Calculated properties

With r2SCAN+rVV10, we obtain for Co on Mo(110)-supported pseudomorphic bilayer W (one adatom) (remark: functionals disagree on its spin; the added element's arrangement is assumed) a nearest-neighbor W distance at the saddle point of the minimum-barrier hop of 2.40 Å, a hTS of the easiest hop (zero at the clean surface's outermost atom) of 1.95 Å, a q_Bader at the saddle point of the easiest hop of -0.12 e and a Hirshfeld spin moment (absolute value) of the diffusing adatom at the top of the lowest hopping barrier of 1.98 μB.